Simulation summary

crystal  symmetry  case  functional  remark  isotropic hyperfine coupling constant of ⁶⁷Zn [MHz]  ⁶⁷Zn anisotropic hyperfine constant b (A∥ = a + 2b) [MHz]
ZnO  -  C-for-O substitution (C_{O}), charge +1, spin 3/2, about C3v symmetry, nucleus: Zn with 4 O at 1.96 to 1.98 Å, 3.8 Å from the atom with the most spin, mean of 3 alike  DFT-HSE06  this charge is never the stable one; the isotropic part lacks core polarization  -0.73  0.06
monoclinic InGaZnO4  P2/m, monoclinic  Zn on the Ga site (Zn_{Ga}), Ga and Zn ordered in rows, charge 0, spin 1/2, about Cs symmetry, nucleus: Zn with 4 O at 1.94 to 1.98 Å, part of the defect, 2.52 Å from the atom with the most spin  PBEsol on HSE06 geometries  the isotropic part lacks core polarization  -12.5  4.52
diamond cubic Si  Fd-3m  Sb on Si's site next to Zn on Si's site, charge 0, spin 1/2, about Cs symmetry, nucleus: Zn with 3 Si at 2.32 to 2.40 Å and 1 Sb at 2.57 Å, part of the defect, 2.39 Å from the atom with the most spin  DFT-HSE06  probably depends on the cell's size; the isotropic part lacks core polarization  -20.9  10.8